{"formula": "amorphous InGaZnO4 quenched at 3 K/ps", "case": "O atom (bonded to 1 In, 1 Ga and 2 Zn; 3.80 Å from the defect) at an O vacancy holding one H (charge +1; as H on metal; the missing O was bonded to 3 Ga; nearest metals Ga at 1.6 Å, Ga at 2.1 Å, Ga at 2.7 Å, Ga at 2.8 Å and In at 3.3 Å)", "xc": "DFT (r2SCAN)", "remark": "not checked against measurements; a learned potential made the glass; includes a lasting rearrangement of the glass; without the cell's charged background, about 0.2 eV higher per unit of positive charge; with the core hole its sign may differ", "O 1s binding energy shift in the initial-state approximation, relative to the O mean in the pristine film [eV]": 0.42, "initial-state O 1s core-level shift (CLS) from the same atom's binding energy in the pristine structure [eV]": 0.16}
{"formula": "amorphous HfO2 with 6.7 OH per nm²", "case": "reaction O-H* + Hf(MeCp)2Me(OMe) → O-Hf(MeCp)2(OMe)* + CH4 (Hf(MeCp)2Me(OMe) = methoxo(methyl)bis(methylcyclopentadienyl)hafnium) at a full inhibitor layer of butylphosphonic acid (bound by BuPO3H2 + OH* → PC4H10O3* + H2O; 3.3 per nm²), 1.19 nm² cell", "xc": "rev-vdW-DF2//r²SCAN+rVV10", "remark": "not checked against measurements; a spectator ligand has slipped on or left its metal; one patch of a glass that a learned potential made; the separated products may be too high", "ΔE, separated reactants → separated products [eV]": 0.09}
{"formula": "Mg-doped polar orthorhombic ZrO2 (Pca2₁) with Mg on 3.12% of cation sites and charge-compensating vacancies on 1.56% of O sites", "case": "film orientation (001), +3% biaxial strain, Zr31MgO63 simulation cell, one quasi-random structure", "xc": "DFT (LDA)", "remark": "not checked against measurements", "mean strain-clamped static permittivity, electronic plus ionic": 27.8, "static dielectric constant normal to the film at fixed strain": 28.7, "mean high-frequency relative permittivity": 5.40, "static relative permittivity εr along the long axis a at constant strain": 22.7, "strain-clamped static dielectric constant εbb": 31.9, "static k value along the polar c axis at fixed strain": 28.7}
{"formula": "cubic Y2O3", "case": "Cl_O defect, lowest formation energy configuration for each q", "xc": "DD-r²SCAN", "remark": "the supercell may bias an open shell's anisotropy; not checked against measurements", "lowest principal value of the defect elastic dipole, q = -1, Fermi energy at the valence-band maximum (expansion positive) [eV]": 11.4, "intermediate principal component of the defect elastic dipole in charge state -1, Fermi energy at the valence-band maximum, positive for a defect that expands the host [eV]": 15.1, "largest eigenvalue of the defect force-dipole tensor at charge -1, with the Fermi level at the valence band edge (positive when the defect expands the lattice) [eV]": 22.2}
{"formula": "the reaction WOBr2* → WOBr* + Br* on W(110)", "xc": "RPBE//rev-vdW-DF2", "remark": "this method puts whole depositions too far uphill", "reaction energy relative to isolated adsorbed species, without coadsorbate interactions [eV]": -1.18}
{"formula": "single gas-phase pair of neutral Na and Os atoms", "case": "state: lowest found, energy reference: free atoms", "xc": "scalar-relativistic CCSD(T)", "remark": "not checked against measurements; lacks spin-orbit coupling, which matters here", "energy relative to the separated atoms at R = 1.5 Å [eV]": 11.55, "energy relative to the separated atoms at R = 1.6 Å [eV]": 7.944, "energy relative to the separated atoms at R = 1.8 Å [eV]": 3.178, "energy relative to the separated atoms at R = 2 Å [eV]": 0.821, "energy relative to the separated atoms at R = 2.2 Å [eV]": -0.364, "energy relative to the separated atoms at R = 2.4 Å [eV]": -0.918}
{"formula": "pristine TiN(100)", "case": "(1-ethyl-1,4-cyclohexadiene)(ethylbenzene)ruthenium adsorbed on a full inhibitor layer of 3-hexyne (bound by hexyne → C6H9* + ½ H2; 2.8 per nm²), less one molecule per cell,, 1.78 nm² slab cell, gas phase at 10 Pa", "xc": "transition-state theory on optB88-vdW//r²SCAN+rVV10", "remark": "not checked against measurements; with estimated vibrations", "log₁₀ of the equilibrium fractional surface coverage of the undissociated molecule at 250 °C, reactions excluded": -4.3}
{"formula": "clean Mo(110) surface", "case": "C atom (in C4H4S; bonded to H and 2 C, and to Mo of the surface; C-C 1.43 Å, C-surface Mo 2.59 Å) of reacted thiophene (rearranged), θ = 0.89 nm⁻²", "xc": "PBEsol ΔSCF on r²SCAN+rVV10 geometries", "remark": "its lab check passed, but had no case like this; other products may be lower", "binding energy of the C 1s photoemission line (zero at the Fermi level, calibrated using one measured line) [eV]": 284.64}
{"formula": "gas-phase reaction MeCpH → cyclo[C(CH2)CHCHCHCH] + H2", "case": "MeCpH: 1-methylcyclopentadiene", "xc": "PBE0-D3(BJ)", "remark": "not checked against measurements", "heat of reaction, ΔH, at 298 K [kJ mol⁻¹]": 135.0, "ΔS at 298 K and 1 bar [J/(mol K)]": 110}
{"formula": "amorphous SiO2 with 4.1×10¹⁴ OH/cm²", "case": "reaction [CHO2]* + Mo(CO)6 → [CHO2]Mo(CO)5* + CO at a full inhibitor layer of HCOOH (bound by HCOOH + OH* → CHO2* + H2O; 4.1 per nm²), less one molecule per cell,, 1.45 nm² slab cell, gas phase at 10 Pa", "xc": "transition-state theory on r²SCAN+rVV10", "remark": "not checked against measurements; from a constrained structure, not a true saddle; one patch of a glass that a learned potential made; the slab has a lower form; with estimated vibrations", "log10 of the site-normalized net reaction rate in s⁻¹ at 150 °C, with competing channels neglected": -8.3, "log10 of the site-normalized net reaction rate in s⁻¹ at 250 °C, with competing channels neglected": -6.7, "log10 of the site-normalized net reaction rate in s⁻¹ at 350 °C, with competing channels neglected": -5.5}
{"formula": "sinoite (Si2N2O)", "case": "v_N defect, charge -2, spin 1/2, about C1 symmetry, nucleus: Si with 1 O at 1.68 Å, 2 N at 1.78 to 1.82 Å and 1 Si at 2.36 Å, 2.36 Å from the atom with the most spin", "xc": "r²SCAN on HSE06 geometries", "remark": "the isotropic part lacks core polarization", "²⁹Si Fermi contact term [MHz]": -32.4, "anisotropic part b of the silicon-29 hyperfine interaction (where A∥ = a + 2b) [MHz]": -9.86}
{"formula": "beta-Si3N4", "case": "Si_N-Si_N associate, net charge 0, on the nitrogen lattice site with 3 N–Si bonds of 1.73 Å", "xc": "DFT (r2SCAN)", "remark": "such values missed their lab check", "N 1s ΔBE (initial state, defective minus perfect crystal, 6-atom average at 3.3 Å from the defect center) [eV]": -0.10, "N 1s ΔBE (initial state, defective minus perfect crystal, 2-atom average at 4.2 Å from the defect center) [eV]": 0.56}